Simulation summary

Task: estimate the r2SCAN+rVV10 result for the reaction Si-H* + Si(nPr)Cl3 → Si-Si(nPr)Cl2* + HCl (ligand exchange on a hydrogen-ended surface) on dimerized Si(100)-(2×1), θ(H) = 1 ML, one H on every dimer atom (1.18 nm² supercell).
Answer: length of the new Si-Si bond in the product 2.34 Å